Computed values

When one Xe atom in compacted amorphous SiO₂ (saddle-point configuration at one amorphous cell's Si9O9 ring bottleneck, nearest atom 1.83 Å from the center in the gas-free matrix, minimum penetrant–matrix distance Xe–O 2.68 Å) is calculated with r2SCAN+rVV10 (remark: the glass is a bond-switching model), the largest harmonic wavenumber of the guest species with the host immobilized is 190 cm^-1 and the 2nd highest guest harmonic frequency in the frozen-host approximation is 110 cm^-1.